Calculated properties

Q: What does r2SCAN+rVV10 give for La2CaTe3 (space group P-3m1, #164)?
A: The mass density is 5.85 g/cm3, the signed distance to the hull of all other phases (positive above) is 16 meV per atom, the energy of cohesion is 4.89 eV atom⁻¹ and the DOS at the Fermi level is 0.47 per eV per atom.